Simulation summary

Calculations on trigonal Y$_{2}$Ni$_{12}$P$_{7}$ (yttrium nickel phosphide) in P$\bar{3}$ with DFT (r2SCAN) yield a 4d-projected local density of states at the Fermi level per eV per yttrium atom of 0.46, a 3d-projected local density of states at the Fermi level per eV per nickel atom of 0.58 and a 3p-projected local density of states at the Fermi level per eV per phosphorus atom of 0.31.

Calculations on GaVO2 in C2/m with r2SCAN+U yield a 4s-projected local density of states at the Fermi level per eV per gallium atom of 0.046, a 4p-projected local density of states at the Fermi level per eV per gallium atom of 0.071, a 3d-projected local density of states at the Fermi level per eV per vanadium atom of 0.067 and a 2p-projected local density of states at the Fermi level per eV per oxygen atom of 0.013.